DFT results

* Be2Si2Bi3Sb (C2): r2SCAN meta-GGA (remark: doubtful) mean electronic relative permittivity 15.53, long-wavelength refractive index (mean over directions) 3.940
* CsSrBiBr<sub>6</sub> (P312, trigonal), -0.8% (11-20) biaxial strain: r2SCAN+D4 mean electronic relative permittivity 2.906, long-wavelength refractive index (mean over directions) 1.705
* Zn<sub>3</sub>Se<sub>2</sub>Te (Imm2, orthorhombic): PBEsol+U (remark: doubtful) mean electronic relative permittivity 7.675, long-wavelength refractive index (mean over directions) 2.770
* Ga2ScAsS3 (Cm): r2SCAN+D3(BJ)-ATM (remark: doubtful) mean electronic relative permittivity 6.328, long-wavelength refractive index (mean over directions) 2.515
* Ba<sub>2</sub>AlO<sub>3</sub>Br (P4/nmm, tetragonal): GAM mean electronic relative permittivity 3.808, long-wavelength refractive index (mean over directions) 1.951, birefringence (extraordinary less ordinary index) -0.029
* Zn<sub>4</sub>Te<sub>3</sub>Se (P-43m, cubic): GGA-PBEsol (remark: doubtful) mean electronic relative permittivity 8.790, mean lattice thermal conductivity at 300 K 13.17 W/(m K), mean lattice thermal conductivity at 300 K with a single isotope of each element 13.61 W/(m K), long-wavelength refractive index (mean over directions) 2.965
* CsSnCl<sub>3</sub> (Pnma, orthorhombic): GGA-PBEsol mean electronic relative permittivity 3.789, long-wavelength refractive index (mean over directions) 1.947
* KNa<sub>3</sub>SiCN<sub>4</sub> (Cm, monoclinic): GGA-PBEsol (remark: doubtful) mean electronic relative permittivity 3.508, long-wavelength refractive index (mean over directions) 1.873
* Mg2CdZnSe4 (P-4m2), -1% biaxial strain in the (110) plane: r2SCAN+D3(BJ) mean electronic relative permittivity 5.212, long-wavelength refractive index (mean over directions) 2.283
* SrPdO<sub>3</sub> (Cmcm, orthorhombic): r2SCAN meta-GGA (remark: doubtful) mean electronic relative permittivity 8.522, long-wavelength refractive index (mean over directions) 2.919
* AgInTe<sub>2</sub> (I-42m, tetragonal): r2SCAN meta-GGA mean electronic relative permittivity 7.684, long-wavelength refractive index (mean over directions) 2.772 [measured: AgInTe2 (I-42d): electronic permittivity 6.48 (300 K, E perpendicular to [111]); AgInTe2 (chalcopyrite, I-42d): refractive index 3.4]
* CsRbLi2I4 (Imm2): GGA-PBEsol mean electronic relative permittivity 3.213, long-wavelength refractive index (mean over directions) 1.793
* RbTaO<sub>3</sub> (Pm-3m, cubic): r2SCAN meta-GGA mean electronic relative permittivity 5.153, long-wavelength refractive index (mean over directions) 2.270, birefringence (extraordinary less ordinary index) 0.000
* vacancy-ordered double perovskite Cs2SnBr6 (Fm-3m): GGA-PBEsol (remark: doubtful) mean electronic relative permittivity 3.641, long-wavelength refractive index (mean over directions) 1.908
* MgZnHfTiN4 (P2/m), -1.2% biaxial strain in the (001) plane: GGA-PBEsol (remark: doubtful) mean electronic relative permittivity 10.88, long-wavelength refractive index (mean over directions) 3.299
* Ba4Sr2Se3Te3 (P-1): r2SCAN meta-GGA mean electronic relative permittivity 5.088, long-wavelength refractive index (mean over directions) 2.256